DFT results

r²SCAN gives an O atom (bonded to 2 In and 1 Zn; 3.06 Å from the defect) at interstitial H (charge +1; as a hydroxyl; nearest metals Ga at 2.4 Å, Zn at 2.6 Å, In at 2.7 Å, Ga at 2.8 Å and In at 2.9 Å) in amorphous InGaZnO_x (In/Ga/Zn molar ratio 2/2/1) (remark: not checked against measurements; a learned potential made the glass; without the cell's charged background, about 0.2 eV higher per unit of positive charge; with the core hole its sign may differ) an initial-state O 1s core-level binding energy shift relative to the O average in the defect-free film of -0.11 eV and an initial-state oxygen 1s core-electron binding energy minus that of the same atom without the defect of -0.04 eV.

r²SCAN gives an O atom (bonded to 1 In and 2 Zn; 2.95 Å from the defect) at an O vacancy (charge +2; the missing O was bonded to 1 Ga and 2 Zn; nearest metals Ga at 2.5 Å, Zn at 2.8 Å, Zn at 2.9 Å, In at 3.0 Å and Ga at 3.7 Å) in amorphous InGaZnO4 of low density (4.75 g/cm³) (remark: not checked against measurements; a learned potential made the glass; without the cell's charged background, about 0.2 eV higher per unit of positive charge; with the core hole its sign may differ) an initial-state O 1s core-level binding energy shift relative to the O average in the defect-free film of -0.11 eV and an initial-state oxygen 1s core-electron binding energy minus that of the same atom without the defect of 0.43 eV.